DFT results

Formula, Case, Functional, Remark, Result
non-crystalline La₂O₃, "substitutional Au impurity at the La site, ⟨…⟩ over sites", HSE06 hybrid DFT, this method failed its lab check; a learned potential made the glass, U_eff (q = -1) -0.87 eV
non-crystalline Al₃NO₃, "substitutional Ni impurity at the Al site, ⟨…⟩ over sites", HSE06 hybrid DFT, this method failed its lab check in oxides; a learned potential made the glass; only 1 of 6 sites gave a value, U_eff (q = 0) 1.84 eV